chlorine interstitial (Cl_i) in low-density amorphous InGaZnO4, density 4.75 g/cc / HSE (remark: a learned potential made the glass; not checked against measurements; a lower hop is often missed; one hop doesn't show how mobile it is) / σ_site of the lowest single-jump barrier for Cl migration, charge -1 0.49 eV
H_i in a-In-Sn-Zn-O (In:Sn:Zn = 4:1:1) / HSE (remark: a learned potential made the glass; not checked against measurements) / site-to-site spread (SD) of the lowest single-hop O–O proton transfer barrier, q = +1 0.22 eV